[PBEsol on HSE06 geometries] A-La2O3, nitrogen replacing oxygen, charge 0, spin 1/2, on the O site with 6 La at a mean 2.73 Å, about D3d symmetry, nucleus: La with 6 O at 2.35 to 2.73 Å and 1 N at 2.76 Å, 2.76 Å from the atom with the most spin, mean of 6 alike (remark: the isotropic part lacks core polarization): isotropic HFCC for lanthanum-139 = -5.22 MHz, ¹³⁹La dipolar hyperfine term A_dip (A∥ = A_iso + 2A_dip) = 10.5 MHz